DFT results

1. As4S3O in P1: r2SCAN+D3(BJ) (remark: without LO-TO splitting) maximum zone-center phonon frequency (no LO-TO splitting) 533 cm⁻¹